First-principles data

crystal  space group  method  relative mass loss Δm/m_0 for the first O₂ release step [%]
K24Ir8O33  Amm2  DFT (r2SCAN)  0.5